{"formula": "gas-phase DEA pathway of SbCl₂(NiPr₂) with SbCl₂⁻ as the ionic fragment and NiPr₂ as the neutral fragment", "xc": "B2GP-PLYP-D3(BJ)//ωB97X-D3(BJ)", "remark": "not checked against measurements; a ground state's spin is unsure", "minimum energy thermochemically required for the reaction at 0 K [eV]": 0.65}
{"formula": "gas-phase dissociative electron attachment e⁻ + BCl2(iPr-amd) → BCl2 + iPr-amd⁻", "case": "iPr-amd: N,N'-diisopropylacetamidinato", "xc": "r2SCAN-D4//ωB97X-D3(BJ)", "remark": "not checked against measurements", "minimum energy thermochemically required for the reaction at 0 K [eV]": 3.20}
{"formula": "the gas-phase dissociative ionization e⁻ + CrCp(CO)2(NO) → Cr(CO)2(NO)⁺ + Cp + 2 e⁻", "xc": "ωB97M-V//ωB97X-D3(BJ)", "remark": "not checked against measurements; far from the other functionals; the double hybrid and the other functionals disagree; a ground state's spin is unsure; spin-contaminated", "minimum energy thermochemically required for the reaction at 0 K [eV]": 10.89}
{"formula": "gas-phase dissociative ionization e⁻ + TiCl3(dmae) → TiCl3 + dmae⁺ (rearranged) + 2 e⁻", "case": "dmae: 2-dimethylaminoethoxo", "xc": "r2SCAN-D4//ωB97X-D3(BJ)", "remark": "not checked against measurements", "minimum energy thermochemically required for the reaction at 0 K [eV]": 9.40}
{"formula": "the gas-phase dissociative electron attachment e⁻ + TePh2 → TePh + Ph⁻", "xc": "PBE0-D3(BJ)//ωB97X-D3(BJ)", "remark": "not checked against measurements", "minimum energy thermochemically required for the reaction at 0 K [eV]": 1.71}
{"formula": "gas-phase dissociative ionization e⁻ + MgCp(NHtBu) → Mg(NHtBu) + Cp⁺ + 2 e⁻", "xc": "r2SCAN-D4//ωB97X-D3(BJ)", "remark": "not checked against measurements", "minimum energy thermochemically required for the reaction at 0 K [eV]": 11.63}
{"formula": "gas-phase dissociative electron attachment e⁻ + Sc(NEtMe)2(OH) → Sc(NEtMe)2 + OH⁻", "xc": "ωB97M-V//ωB97X-D3(BJ)", "remark": "not checked against measurements", "minimum energy thermochemically required for the reaction at 0 K [eV]": 3.88}
{"formula": "the gas-phase dissociative ionization e⁻ + Mn(EtCp)(OH) → Mn(EtCp)⁺ + OH + 2 e⁻", "xc": "PBE0-D3(BJ)//ωB97X-D3(BJ)", "remark": "not checked against measurements", "minimum energy thermochemically required for the reaction at 0 K [eV]": 10.58}
{"formula": "gas-phase DEA channel Cr(CO)₅(PF₃) + e⁻ → Cr(CO)₅ + PF₃⁻", "xc": "ωB97M-V//ωB97X-D3(BJ)", "remark": "not checked against measurements", "minimum energy thermochemically required for the reaction at 0 K [eV]": 2.02}
{"formula": "gas-phase dissociative ionization e⁻ + Zr(NCO)(NMe2)3 → Zr(NCO)(NMe2)2⁺ + NMe2 + 2 e⁻", "xc": "r2SCAN-D4//ωB97X-D3(BJ)", "remark": "not checked against measurements", "minimum energy thermochemically required for the reaction at 0 K [eV]": 9.48}
{"formula": "Fe(CO)₃(N₂)⁻ + CO⁺ ion-pair channel of gas-phase Fe(CO)₄(N₂) under electron impact", "xc": "ωB97M-V//ωB97X-D3(BJ)", "remark": "not checked against measurements; the double hybrid and the other functionals disagree", "minimum energy thermochemically required for the reaction at 0 K [eV]": 13.79}
{"formula": "the gas-phase dissociative electron attachment e⁻ + LaCp2H → LaCp2⁻ + H", "xc": "PBE0-D3(BJ)//ωB97X-D3(BJ)", "remark": "not checked against measurements; a ground state's spin is unsure", "minimum energy thermochemically required for the reaction at 0 K [eV]": 2.29}
{"formula": "gas-phase dissociative ionization e⁻ + SiF2(OSiMe3) → SiF2⁺ + OSiMe3 + 2 e⁻", "xc": "CCSD(T)//ωB97X-D3(BJ)", "remark": "not checked against measurements", "minimum energy thermochemically required for the reaction at 0 K [eV]": 14.53}
{"formula": "the gas-phase dissociative ionization e⁻ + Si(OMe)3(dmp) → Si(OMe)3 + dmp⁺ (rearranged) + 2 e⁻", "case": "dmp: 3-dimethylaminopropyl", "xc": "ωB97M-V//ωB97X-D3(BJ)", "remark": "not checked against measurements", "minimum energy thermochemically required for the reaction at 0 K [eV]": 9.08}
{"formula": "reaction Co(SiH₃)(CO)₂(g) + e⁻ → Co(SiH₃)(CO)⁺(g, rearranged) + CO(g) + 2e⁻", "xc": "PBE0-D3(BJ)//ωB97X-D3(BJ)", "remark": "not checked against measurements; a ground state's spin is unsure", "minimum energy thermochemically required for the reaction at 0 K [eV]": 8.60}
{"formula": "the gas-phase dissociative ionization e⁻ + NbCl5(thf) → NbCl4(thf) + Cl⁺ + 2 e⁻", "case": "thf: tetrahydrofuran", "xc": "ωB97M-V//ωB97X-D3(BJ)", "remark": "not checked against measurements", "minimum energy thermochemically required for the reaction at 0 K [eV]": 15.70}
{"formula": "gas-phase dissociative ionization e⁻ + MgPh2 → MgPh⁺ + Ph + 2 e⁻", "xc": "ωB97M-V//ωB97X-D3(BJ)", "remark": "not checked against measurements", "minimum energy thermochemically required for the reaction at 0 K [eV]": 9.68}
{"formula": "gas-phase dissociative ionization e⁻ + InF3(NCMe) → InF3 + MeCN⁺ + 2 e⁻", "case": "NCMe: acetonitrile", "xc": "CCSD(T)//ωB97X-D3(BJ)", "remark": "not checked against measurements", "minimum energy thermochemically required for the reaction at 0 K [eV]": 13.28}
{"formula": "gas-phase dissociative ionization e⁻ + Cu(acac)(py) → Cu(acac) + pyridine⁺ + 2 e⁻", "case": "acac: acetylacetonato, py: pyridine", "xc": "B2GP-PLYP-D3(BJ)//ωB97X-D3(BJ)", "remark": "not checked against measurements", "minimum energy thermochemically required for the reaction at 0 K [eV]": 10.57}
{"formula": "gas-phase dissociative ionization e⁻ + WCl5(NMe3) → WCl4(NMe3)⁺ + Cl + 2 e⁻", "xc": "r2SCAN-D4//ωB97X-D3(BJ)", "remark": "not checked against measurements", "minimum energy thermochemically required for the reaction at 0 K [eV]": 9.93}
{"formula": "the gas-phase dissociative ionization e⁻ + ZrF(NMe2)2 → ZrF(NMe2) + NMe2⁺ (rearranged) + 2 e⁻", "xc": "ωB97M-V//ωB97X-D3(BJ)", "remark": "not checked against measurements; a ground state's spin is unsure", "minimum energy thermochemically required for the reaction at 0 K [eV]": 9.83}
{"formula": "the gas-phase dissociative electron attachment e⁻ + IrCp(CO)(thf) → IrCp(thf)⁻ (as loosely held pieces) + CO", "case": "thf: tetrahydrofuran", "xc": "PBE0-D3(BJ)//ωB97X-D3(BJ)", "remark": "not checked against measurements; a ground state's spin is unsure", "minimum energy thermochemically required for the reaction at 0 K [eV]": 2.75}
{"formula": "the gas-phase ion-pair formation e⁻ + Ti(NH2)2(NMe2) → Ti(NH2)2⁻ + NMe2⁺ (rearranged) + e⁻", "xc": "PBE0-D3(BJ)//ωB97X-D3(BJ)", "remark": "not checked against measurements", "minimum energy thermochemically required for the reaction at 0 K [eV]": 9.05}
{"formula": "gas-phase ion-pair formation e⁻ + Co(CO)2(NO)(thf) → Co(CO)(NO)(thf)⁻ (as loosely held pieces) + CO⁺ + e⁻", "case": "thf: tetrahydrofuran", "xc": "ωB97M-V//ωB97X-D3(BJ)", "remark": "not checked against measurements; spin-contaminated", "minimum energy thermochemically required for the reaction at 0 K [eV]": 14.36}
{"formula": "the gas-phase dissociative electron attachment e⁻ + GeH3(hmds) → GeH3 + hmds⁻", "case": "hmds: bis(trimethylsilyl)amido", "xc": "B2GP-PLYP-D3(BJ)//ωB97X-D3(BJ)", "remark": "not checked against measurements", "minimum energy thermochemically required for the reaction at 0 K [eV]": 1.31}
{"formula": "gas-phase dissociative electron attachment e⁻ + Ge(OMe)4 → Ge(OMe)3⁻ + OCH3", "xc": "CCSD(T)//ωB97X-D3(BJ)", "remark": "not checked against measurements", "minimum energy thermochemically required for the reaction at 0 K [eV]": 1.50}
{"formula": "gas-phase dissociative electron attachment e⁻ + Ti(SiH3)(NMe2)3 → Ti(SiH3)(NMe2)2 + NMe2⁻", "xc": "r2SCAN-D4//ωB97X-D3(BJ)", "remark": "not checked against measurements", "minimum energy thermochemically required for the reaction at 0 K [eV]": 3.16}
{"formula": "gas-phase ion-pair formation e⁻ + TeCl(NEt2) → Te(NEt2)⁺ + Cl⁻ + e⁻", "xc": "r2SCAN-D4//ωB97X-D3(BJ)", "remark": "not checked against measurements; a ground state's spin is unsure", "minimum energy thermochemically required for the reaction at 0 K [eV]": 6.37}
{"formula": "gas-phase dissociative ionization e⁻ + CoCp(C2H4) → CoCp⁺ + C2H4 + 2 e⁻", "xc": "CCSD(T)//ωB97X-D3(BJ)", "remark": "not checked against measurements; spin-contaminated", "minimum energy thermochemically required for the reaction at 0 K [eV]": 8.69}
{"formula": "gas-phase dissociative electron attachment e⁻ + SbCl2(OiPr) → SbCl2 + OiPr⁻", "xc": "ωB97M-V//ωB97X-D3(BJ)", "remark": "not checked against measurements", "minimum energy thermochemically required for the reaction at 0 K [eV]": 1.44}
{"formula": "gas-phase dissociative ionization e⁻ + TeH(NEt2) → TeH⁺ + NEt2 + 2 e⁻", "xc": "B2GP-PLYP-D3(BJ)//ωB97X-D3(BJ)", "remark": "not checked against measurements", "minimum energy thermochemically required for the reaction at 0 K [eV]": 10.63}
{"formula": "gas-phase dissociative electron attachment e⁻ + CrCp(NH2) → Cr(NH2) + Cp⁻", "xc": "B2GP-PLYP-D3(BJ)//ωB97X-D3(BJ)", "remark": "not checked against measurements", "minimum energy thermochemically required for the reaction at 0 K [eV]": 1.77}